Compound & Space group & Functional & ΔH$_{f}$ [eV/atom] \\
\hline
LiAg$_{3}$Si$_{2}$O$_{6}$ & Pca2$_{1}$ & r²SCAN+rVV10 & -1.87 \\
NaPb$_{2}$Zn$_{2}$V$_{3}$O$_{12}$ & I4$_{1}$/acd & r²SCAN+U & -2.10 \\
NaCuO2 & Cmcm & r²SCAN+U & -1.13 \\
Li$_{2}$Al$_{4}$Te$_{7}$ & C2 & r2SCAN meta-GGA & -0.74 \\